1. free-standing β-Ga2O3 (010) slab (C2/m phase) with 10 cation layers, planes indexed using lattice constants 12.2, 3.0, 5.8 Å, after adsorption of 2 H2O on each face of the 69 Å² cell: r2SCAN+rVV10 (remark: not checked against measurements; sensitive to the arrangement of H) cation Bader charge averaged over cation layer 1 (layer 1 at the face with the higher vacuum level) 1.91 e, cation Bader charge averaged over cation layer 2 (layer 1 at the face with the higher vacuum level) 1.92 e, cation Bader charge averaged over cation layer 3 (layer 1 at the face with the higher vacuum level) 1.96 e, cation Bader charge averaged over cation layer 4 (layer 1 at the face with the higher vacuum level) 1.95 e, cation Bader charge averaged over cation layer 5 (layer 1 at the face with the higher vacuum level) 1.96 e, cation Bader charge averaged over cation layer 6 (layer 1 at the face with the higher vacuum level) 1.96 e